Calculated properties

| Compound | Symmetry | Case | Method | Remark | Result |
|---|---|---|---|---|---|
| triclinic Zn3AsPO8 | P1 | - | SevenNet-l3i5 (machine-learned potential) | - | bulk modulus 69 GPa |
| Ti5O2 | - | (001)-oriented slab, with a thickness of about 8 Å | HSE06 | - | density of states within about 0.2 eV of the Fermi level 0.434 states/eV per atom |
| double perovskite Ba2CoReO6 | - | Co_Re (q = 0), 40-atom host supercell | vdW-DF2 | not the ground state | net spin moment of the cell 12 μB; largest spin moment on one atom 2.290 μB |
| (010)-oriented monoclinic PbCd2Se3 surface | C2/c | t_film = 18.5 Å | HSE06 | - | theoretical band gap 1.02 eV |